Simulation summary

[PBEsol ΔSCF on r²SCAN+rVV10 geometries] amorphous Al2O3 surface at a coverage of 7.2 OH per nm², surface Al atom (bonded to 5 O, and to F of the adsorbate; 1.9 Å below the adsorbate-free surface's top heavy atom) beside intact adsorbed TiF4, surface coverage 0.90 nm⁻² (remark: its lab check passed, but had no case like this; one small patch, and a learned potential made the glass; the surface is metastable, as it has a lower form; partly dissociated, with a bond stretched by over 18%; its calibration, in a metal, may not carry over; a bond of the surface opens): Al 2p3/2 XPS binding energy referred to the vacuum level of the surface before adsorption and calibrated to a single measured peak = 79.42 eV